Calculated properties

Q: What does optB88-vdW//rev-vdW-DF2 give for breakdown of CHCHCCHCH already adsorbed on Al-terminated θ-CuAl2(001) into co-products CHCHC* and C2H2* (remark: not checked against measurements)?
A: The energy of reaction with all species adsorbed separately is 0.58 eV.

Task: estimate the optB88-vdW//rev-vdW-DF2 result for the surface reaction Si2H6_ads + Br_ads → SiH3SiH2_ads + HBr_ads on Si-terminated tetragonal WSi2(112) (remark: not checked against measurements).
Answer: energy of reaction with all species adsorbed separately 0.68 eV

Task: estimate the r2SCAN on r2SCAN+rVV10 geometries result for the reaction Si-O + H2O → Si-OH + H-O of one molecule with one Si-O bond in amorphous SiO2 of ordinary density, built by bond switching (at one 1.64 Å bond picked for a low product, with the attacked Si bonded to 4 O, and the leaving O to 2 Si at an angle of 143° to the bond) (remark: the same calculation in r2SCAN+rVV10 missed its lab check on reaction energies; the glass is a bond-switching model).
Answer: ΔE_r with respect to the isolated gas molecule and the empty glass host (exothermic if < 0) -0.78 eV

Task: estimate the RPBE//rev-vdW-DF2 result for the dissociation of adsorbed RuF into adsorbed Ru and F on Ru(0001) with 5.9 preadsorbed N atoms per nm² (in-plane cell area 1.02 nm²) (remark: this method puts whole depositions too far uphill).
Answer: energy of reaction with all species adsorbed separately 0.89 eV

Task: estimate the r2SCAN+rVV10//rev-vdW-DF2 result for IrCl(CO)3(a) → IrCl(CO)2(a) + CO(a) on the iridium (111) surface (remark: this method puts whole depositions too far uphill).
Answer: energy of reaction with all species adsorbed separately -0.60 eV

Q: What does r2SCAN+rVV10//rev-vdW-DF2 give for the reaction Mo(N(CH3)2)2(NH)* → Mo(N(CH3)2)2* + NH* on Mo/N-terminated β-Mo2N(001) (remark: this method puts whole depositions too far uphill)?
A: The energy of reaction with all species adsorbed separately is 0.00 eV.

Task: estimate the RPBE//r2SCAN+rVV10 result for the reaction Hacac → C5H7O2* + H* (by C-H scission; Hacac = acetylacetone (enol)) on clean (110) surface of tungsten (A = 1.13 nm² per cell) (remark: not checked against measurements).
Answer: ΔE_rxn (separated reactants → adsorbed products, surface annealed) -1.22 eV

Task: estimate the optB88-vdW//r2SCAN+rVV10 result for the reaction O-[C6H11]* + Ru(EtCp)2 → O-Ru(EtCp)* + [C6H11]EtCp (Ru(EtCp)2 = bis(ethylcyclopentadienyl)ruthenium) at a full inhibitor layer of 3-hexyne (bound by hexyne + H* → C6H11*; 2.5 per nm²) on amorphous HfO2 surface with an OH density of 6.7 nm⁻² (A = 1.19 nm² per cell) (remark: not checked against measurements; one patch of a glass that a learned potential made; the separated products may be too high).
Answer: net reaction energy with reactants and products at infinite separation 2.48 eV

Q: What does rev-vdW-DF2 give for the surface reaction CH3O_ads → CH3_ads + O_ads on single-crystal Pt(111) (remark: not checked against measurements)?
A: The energy of reaction with all species adsorbed separately is -0.29 eV.

Task: estimate the rev-vdW-DF2//r2SCAN+rVV10 result for the reaction CoCp(CO)2 → C7H4CoO2* + H* (by C-H scission; CoCp(CO)2 = dicarbonyl(cyclopentadienyl)cobalt) on Cu2O(100) with 5.6 bridging OH per nm² (a model of copper's native oxide) (1.43 nm² cell) (remark: not checked against measurements).
Answer: ΔE_rxn (separated reactants → adsorbed products, surface annealed) -0.71 eV

Task: estimate the rev-vdW-DF2 result for breakdown of Ir(CH3)(CO)3 already adsorbed on Al/Ir-terminated IrAl(110) into Ir(CO)3* and CH3* (remark: this method puts whole depositions too far uphill).
Answer: energy of reaction with all species adsorbed separately -0.18 eV

Task: estimate the RPBE//r2SCAN+rVV10 result for the reaction NH2* → NH* + H* (decomposition of an adsorbed fragment; the group's H moves to a surface N atom that is three or more bonds from its site, and its N atom bonds to a surface Ga atom that is two bonds from its site) at two bonded surface atoms (Ga-NH2 and N-H) on otherwise unpassivated GaN(10-10) surface (A = 1.32 nm² per surface cell) (remark: not checked against measurements).
Answer: reaction energy 0.30 eV

Q: What does rev-vdW-DF2//r2SCAN+rVV10 give for the etch step *Al + *Cl → AlCl(g) (the Al is an adatom, and takes Cl from the terrace) on RuAl(110) with 1.0 Cl per nm² on its terrace (1.00 nm² cell) (remark: not checked against measurements; its electronic state is in doubt; r2SCAN+rVV10's magnetism here may be an artefact)?
A: The ΔE_rxn including desorption of the products is 2.76 eV, the reaction energy with the products still adsorbed is -0.23 eV and the desorption energy (E_des) of the gas-phase product is 2.99 eV.

Q: What does rev-vdW-DF2 give for CCHCHCHO* + O* -> CCHCCHO* + OH* on Mo (321) (remark: not checked against measurements)?
A: The energy of reaction with all species adsorbed separately is 0.33 eV.

Q: What does RPBE//rev-vdW-DF2 give for AlI2* dissociation to AlI* + I* on the Al3Sc(111) surface exposing both Al and Sc (remark: this method puts whole depositions too far uphill)?
A: The energy of reaction with all species adsorbed separately is -0.38 eV.

Q: What does r2SCAN+rVV10//rev-vdW-DF2 give for the BN* ⟶ B* + N* dissociation on the Si-terminated (111) facet of TiSi2 (C54 phase) (remark: not checked against measurements; the surface itself rearranges)?
A: The energy of reaction with all species adsorbed separately is -0.11 eV.

Q: What does RPBE//rev-vdW-DF2 give for OSiO* dissociation to SiO* + O* on the NiAl(110) surface exposing both Al and Ni (remark: not checked against measurements)?
A: The energy of reaction with all species adsorbed separately is 0.92 eV.

Q: What does RPBE//r2SCAN+rVV10 give for the reaction HfCp(OMe)3 → Hf(OMe)3* + C5H5* (HfCp(OMe)3 = (cyclopentadienyl)trimethoxohafnium) on clean (0001) surface of cobalt (A = 0.84 nm² per cell) (remark: not checked against measurements)?
A: The ΔE_rxn (separated reactants → adsorbed products, surface annealed) is 0.01 eV.

Q: What does rev-vdW-DF2 give for Ta(NH3)I3* → Ta(NH2)(HI)I2* on the N-terminated ε-TaN(10-11) surface (remark: this method puts whole depositions too far uphill)?
A: The energy of reaction with all species adsorbed separately is 1.41 eV.

Q: What does rev-vdW-DF2 give for the bond scission of adsorbed SiCl2CH3 that gives CH3* and SiCl2* on the Si-terminated (10-12) surface of TaSi2 (remark: not checked against measurements)?
A: The energy of reaction with all species adsorbed separately is 0.09 eV.

Q: What does rev-vdW-DF2//r2SCAN+rVV10 give for the reaction Ru(EtCp)* + H2 → RuH* + EtCpH on amorphous Ta2O5 with 4.7 OH per nm², carrying the product of O-H* + Ru(EtCp)2 → O-Ru(EtCp)* + EtCpH (1.27 nm² cell) (remark: not checked against measurements; one patch of a glass that a learned potential made; the slab has a lower form)?
A: The ΔE, separated reactants → separated products, annealed surface is 4.06 eV.

Q: What does r2SCAN+rVV10//rev-vdW-DF2 give for the reaction chain-C6* → CCCCC* + C* on Al/Rh-terminated RhAl(110) (chain-C6: a chain of bare carbon atoms) (remark: not checked against measurements)?
A: The energy of reaction with all species adsorbed separately is 1.35 eV.

Q: What does r2SCAN+rVV10 give for the reaction MoCl5 → MoCl4* + Cl* at a full inhibitor layer of bis(dimethylamino)dimethylsilane (bound by SiMe2(NMe2)2 + H* → SiC4H12N* + C2H7N; 2.0 per nm²) on amorphous TiO2 surface with an OH density of 4.1 nm⁻² (A = 1.46 nm² per cell) (remark: not checked against measurements; in the adsorbed product the ligand only bridges to the surface; one patch of a glass that a learned potential made)?
A: The E(adsorbed products) − E(separated reactants) is -0.83 eV.

Q: What does RPBE//r2SCAN+rVV10 give for the etch step (*N)3Si(NH2) + HF(g) + H2O(g) → (*N)3SiF + H2O(g) + NH3(g) (HF replacing NH2, with H2O as the proton's relay) on amorphous Si3N4 with NH2 and NH surface densities of 4.3 and 4.3 nm⁻² (four-coordinate Si site, Si-N = 1.72/1.75/1.77/1.77 Å in the initial state, 1.72 Å bond dissociates, 1.16 nm² periodic cell) (remark: not checked against measurements; its edge-sharing tetrahedra may be unusually reactive; one patch of a glass that a learned potential made; one site of one small amorphous model; the surface is metastable, as it has a lower form)?
A: The reaction energy ΔE_r (free reactants → free products) is -1.18 eV, the energy of the adsorbed products relative to the separated reactants is -1.41 eV and the energy change on desorption of both gaseous product molecules is 0.23 eV.

Task: estimate the rev-vdW-DF2//r2SCAN+rVV10 result for the reaction Co(C5H5)(CO)* → Co(C5H5)* + CO* (further dissociation; following CoCp(CO)2 → Co(C5H5)(CO)* + CO*; the grafted Co is bonded to three Rh of the surface) on uncovered Rh(111) surface (A = 0.99 nm² per surface cell) (remark: not checked against measurements; its electronic state is in doubt; r2SCAN+rVV10's magnetism here may be an artefact).
Answer: reaction energy -0.11 eV and reaction energy into the product at the optimal site identified -0.24 eV

Task: estimate the optB88-vdW//rev-vdW-DF2 result for the surface reaction Ti(CH3CH(CH3)O)3(ads) → Ti(CH3CH(CH3)O)2(ads) + CH3CH(CH3)O(ads) on Al3Ti(110) with Al termination (remark: this method puts whole depositions too far uphill).
Answer: energy of reaction with all species adsorbed separately 0.51 eV

Q: What does rev-vdW-DF2 give for the reaction MoH2Cp2* + H* → MoHCp2* + H2* on Si-terminated hexagonal MoSi2(10-11) (remark: this method puts whole depositions too far uphill; the surface itself rearranges)?
A: The energy of reaction with all species adsorbed separately is -0.30 eV.

Q: What does r2SCAN+rVV10 give for the reaction Mo(CO)6 → Mo(CO)5* + CO on AlN(0001), with NH2 on three in four of the top Al atoms and NH3 on the rest (1.00 nm² cell) (remark: not checked against measurements; the polar slab has an unscreened field)?
A: The E(adsorbed products) − E(separated reactants) is 0.12 eV, the net reaction energy with reactants and products at infinite separation is 0.31 eV and the product desorption energy is 0.19 eV.

Q: What does RPBE//rev-vdW-DF2 give for the reaction Al(C2H5)(EtCp)* → Al(C2H5)* + (EtCp)* on Al/Co-terminated CoAl(110) (remark: this method puts whole depositions too far uphill; the program warned about an electronic state)?
A: The energy of reaction with all species adsorbed separately is -0.31 eV.

Task: estimate the rev-vdW-DF2 result for SiHF2* dissociation to SiHF* + F* on the NiSi(111) surface exposing both Ni and Si (remark: not checked against measurements).
Answer: energy of reaction with all species adsorbed separately -0.39 eV

Q: What does HSE06-D3(BJ)//r2SCAN+rVV10 give for the reaction AcOH → OAc* + H* (by O-H scission; AcOH = acetic acid) on native cobalt oxide, modelled as wurtzite CoO(0001) with 5.7 bridging OH/nm² (A = 1.40 nm² per cell) (remark: not checked against measurements)?
A: The ΔE_rxn (separated reactants → adsorbed products, surface annealed) is -1.76 eV.

Task: estimate the rev-vdW-DF2//r2SCAN+rVV10 result for the reaction SiH3* → SiH2* + H* (decomposition of an adsorbed fragment; the group's H moves to a surface Si atom that is three or more bonds from its site, and its Si atom bonds to a surface Si atom that is two bonds from its site) at the two atoms of one dimer (Si-SiH3 and Si-H) on Si(001)-(2×1) with no spectator adsorbates around the reaction site (A = 2.36 nm² per surface cell) (remark: not checked against measurements; a bare dimer is flat rather than buckled in some state).
Answer: reaction energy -0.35 eV and reaction energy into the product at the optimal site identified -0.76 eV